Simulation summary

* CrPd3 (I4/mmm, No. 139), -2.4% biaxial strain parallel to (001): PBEsol average volume per atom 13.8 Å³ per atom
* Sr2CuF6 (Cmce, No. 64): GW (G0W0 from r²SCAN) calculated energy band gap 7.54 eV